When a kink in the [011]-oriented step on the (100) surface of nickel (Fm3̄m) (modeled as a stepped and kinked (11 2̄ 1) surface, not reconstructed, inter-kink distance = 7.3 Å, terrace width = 9.0 Å) is calculated with RPBE on rescaled PBEsol geometries (remark: the same calculation in r2SCAN+rVV10 missed its lab check), the mean thermal kink spacing x_0 (independent-kink estimate, 25 °C) is 46 nm.
We ran r2SCAN+rVV10 on rescaled PBEsol geometries on a kink in the A-type step on the (111) surface of platinum (Fm3̄m) (non-reconstructed (15 13 23) vicinal model, 12.5 Å between kinks, 9.1 Å terraces) (remark: this method missed its lab check; run without spin, though a magnetic state lies lower) and found that its mean thermal kink spacing x_0 (independent-kink estimate, 25 °C) is 130 nm.